Q: What does DFT-PBEsol give for Sc2O3 [R-3]?
A: The D_calc is 3.753 g/cc, the mean distance to the closest neighbouring atom is 2.055 Å, the unit-cell edge length a is 5.371 Å, the unit-cell parameter c is 14.65 Å and the shortest interatomic distance involving Sc is 2.040 Å.
As measured, Sc2O3 (cubic, Ia-3) has a density of 3.86 g/cm³ (293 K).

Q: What does DFT-PBEsol give for TiWRuCo₃ [R3m]?
A: The D_calc is 11.37 g/cc, the mean distance to the closest neighbouring atom is 2.468 Å, the unit-cell edge length a is 4.664 Å, the unit-cell parameter c is 11.86 Å and the ⟨d⟩ from the W site to its 16 NNs is 2.801 Å.

Task: estimate the DFT (r2SCAN) result for MgPdGa [P2₁/c].
Answer: D_calc 6.446 g/cc, mean distance to the closest neighbouring atom 2.558 Å, unit-cell edge length a 5.570 Å, length of lattice vector b 5.433 Å, unit-cell parameter c 7.422 Å and β angle of the conventional unit cell 113.1 degrees

Task: estimate the DFT-PBEsol result for MgSn₂Se₂Te [Fmm2].
Answer: D_calc 5.782 g/cc, mean distance to the closest neighbouring atom 2.888 Å, unit-cell edge length a 5.940 Å, length of lattice vector b 17.82 Å, unit-cell parameter c 5.939 Å and ⟨d⟩ from the Mg site to its 6 NNs 2.916 Å